Simulation summary

interstitial H near the interface of pseudomorphic Ge on Si(001), 2.7 Å into the Si from interface 1, bonded to 1 Ge + 1 Si at charge +1, bonded to 1 Si at charge -1 / TASK (remark: one site in one model; its depth differs with its charge; the same calculation in HSE06 missed its lab check) / effective correlation energy U (charge 0): -0.44 eV
nitrogen substituting for oxygen in amorphous InGaZnO$_4$ generated with a cooling rate of 270 K/ps, on the O site with neighbors Ga (1.87 Å), Ga (1.92 Å), In (2.18 Å) and Zn (2.22 Å) in the pristine host / HISS (remark: a learned potential made the glass; not checked against measurements, and a related check on crystals missed; a single hole may be bound too weakly; one site in one model; may include the glass's own relaxation) / effective correlation energy U: -0.03 eV
interstitial O near the interface of amorphous Al2O3 on amorphous InGaZnO4, 0.5 Å into the amorphous InGaZnO4 from interface 1, bonded to 1 O at charge +2, bonded to 2 Ga + 1 Zn at charge -2 / HISS (remark: one site in one model; includes a wider rearrangement of the stack; the defect moves or rebonds away from this site; not converged with the cell's size; the same calculation in HSE06 missed its lab check) / effective correlation energy U (charge -1): -0.90 eV
hydrogen interstitial close to the amorphous Al$_2$O$_3$/amorphous SiO$_2$ interface, z = 3.5 Å into a-SiO$_2$ (z = 0 at interface 2), nearest bonded atoms 1 O at q = +1 and 2 Al at q = -1 / r²SCAN (remark: one site in one model; not converged with the cell's size; its depth differs with its charge; the same calculation in HSE06 missed its lab check) / effective correlation energy U (charge 0): -2.88 eV
•Ge≡O3 defect near the GeO$_2$/Ge(001) interface, 3.6 angstroms inside the GeO$_2$ (amorphous) from interface 2 / TASK (remark: one site in one model; not converged with the cell's size; the same calculation in HSE06 missed its lab check) / effective correlation energy U (charge 0): 0.93 eV
interstitial H atom close to the interface between SiO$_2$ and 4H-SiC(1-100), host a-SiO$_2$, depth from interface 1: 1.8 Å, bonded neighbors: 1 O at q = +1, 1 O at q = -1 / HISS (remark: one site in one model; the H stays a proton, with its electrons on the stack's own atoms; the same calculation in HSE06 missed its lab check) / effective correlation energy U (charge 0): 0.23 eV
N_O defect in a-In-Ga-Zn-O with a cation ratio of In:Ga:Zn = 2:1:1, on the O site with neighbors Ga (1.86 Å), Ga (1.88 Å), Zn (2.10 Å) and In (2.14 Å) in the pristine host / HSE (remark: a learned potential made the glass; not checked against measurements, and a related check on crystals missed; a single hole may be bound too weakly; one site in one model) / effective correlation energy U: -1.06 eV
N on O's site in amorphous Ga-Zn oxide (Ga:Zn = 1:5), at an O site originally bonded to Ga at 1.80 Å, Zn at 1.89 Å, Zn at 1.98 Å / HISS (remark: a learned potential made the glass; not checked against measurements, and a related check on crystals missed; a single hole may be bound too weakly; one site in one model) / effective correlation energy U: 1.75 eV
Ga vacancy near the interface of Al2O3 on GaN(0001), 6.1 Å deep in GaN from interface 1, the Ga-polar (0001) face of GaN in contact with Al$_2$O$_3$, 4-fold N coordinated / HISS (remark: one site in one model; not converged with the cell's size; the same calculation in HSE06 missed its lab check) / effective correlation energy U (charge -2): 0.14 eV
oxygen interstitial close to the amorphous Al$_2$O$_3$/amorphous InGaZn$_4$O$_7$ interface, z = 5.4 Å into a-Al$_2$O$_3$ (z = 0 at interface 2), nearest bonded atoms 1 O at q = +2 and 4 Al at q = -2 / HISS (remark: one site in one model; the defect moves or rebonds away from this site; the same calculation in HSE06 missed its lab check) / effective correlation energy U (charge +1): -0.20 eV
amorphous indium gallium zinc oxide (In:Ga:Zn = 10:1:1 in atomic ratio) with interstitial oxygen, at a site where it rests at charge 0 as a peroxide ion, with O bonded to In at 2.24 Å, Ga at 2.26 Å, In at 2.27 Å, and O bonded to In at 2.14 Å, In at 2.29 Å / HSE (remark: a learned potential made the glass; not checked against measurements, and a related check on crystals missed; a single hole may be bound too weakly; one site in one model) / effective correlation energy U: -0.67 eV
N_O defect in a-In-Ga-Zn-O with a cation ratio of In:Ga:Zn = 1:1:2, site: O, original neighbors: Zn 1.93 Å, Zn 2.01 Å, In 2.08 Å, Zn 2.11 Å / DD-PBE0 (remark: a learned potential made the glass; not checked against measurements, and a related check on crystals missed; a single hole may be bound too weakly; one site in one model) / effective correlation energy U: 0.23 eV